hydroxylated α-cristobalite SiO2(101) with 4.9 single silanols per nm², reaction O-Si(SiCl3)Cl2* + H2O + H2O → O-Si(SiCl3)Cl(OH)* + HCl + H2O (co-reactant's ligand exchange; following O-H* + Si2Cl6 → O-Si(SiCl3)Cl2* + HCl; the grafted Si is bonded to one O of the surface; SiCl3 = trichlorosilyl), lateral cell area of 1.63 nm² | ωB97M-V//r2SCAN+rVV10 with a CCSD(T) cluster correction (remark: r2SCAN+rVV10 missed its lab check on barriers) | energy barrier measured from the adsorbed state 0.78 eV | transition-state energy relative to the separated reactants -0.31 eV | reverse activation barrier measured from the adsorbed final state 0.34 eV | overall barrier height, largest energy difference between any state and a later, higher one, counting desorption 1.12 eV
otherwise H-covered Si(111), reaction PH3(g) → PH2* + H* (dissociative adsorption) at two neighbouring top atoms (bare Si and bare Si), 1.15 nm² cell | HSE06-D3(BJ)//r2SCAN+rVV10 (remark: r2SCAN+rVV10 missed its lab check on barriers) | energy barrier measured from the adsorbed state 0.12 eV | transition-state energy relative to the separated reactants -1.08 eV | barrier for the reverse reaction 1.64 eV